{"formula": "w-Al0.67Sc0.33N(0001) capacitor (W(110) electrodes, shorted, V = 0)", "case": "8 cation planes thick, ordered alloy with zigzag chains of the rarer cation, bcc W strained to fit the film, abrupt single-domain model, polarized from bottom to top, with one N moved from the film's outermost layer into the electrode at the bottom interface, one per 83 Å², neutral cell", "xc": "r2SCAN+rVV10", "remark": "not checked against measurements", "net energy of relocating that N atom into the electrode [eV]": 2.08, "electrons transferred from defect to bottom-electrode atoms (Bader)": -0.07, "Bader electron transfer from the defect to the top electrode atoms": -0.04, "Bader charge, displaced N atom [e]": -1.46, "d_pen of the moved N past the electrode's first metal plane [angstrom]": 1.01}
{"formula": "NiAl(110)/wz-AlN(0001)/NiAl(110) stack in short circuit", "case": "8 cation planes thick, CsCl-type NiAl strained to fit the film, abrupt single-domain model, polarized from bottom to top, with one N moved from the film's outermost layer into the electrode at the bottom interface, one per 42 Å², neutral cell", "xc": "RPBE on r2SCAN+rVV10 geometries", "remark": "not checked against measurements; the electrode is strained by up to 6.0%; an electrode reconstructed", "net energy of relocating that N atom into the electrode [eV]": 3.01}
{"formula": "RhAl(110)/wz-AlN(0001)/RhAl(110) stack in short circuit", "case": "8 cation planes thick, CsCl-type RhAl strained to fit the film, abrupt single-domain model, polarized from bottom to top, with one N moved from the film's outermost layer into the electrode at the top interface, one per 83 Å², neutral cell", "xc": "LDA on r2SCAN+rVV10 geometries", "remark": "not checked against measurements; the electrode is strained by up to 6.4%", "net energy of relocating that N atom into the electrode [eV]": 3.91}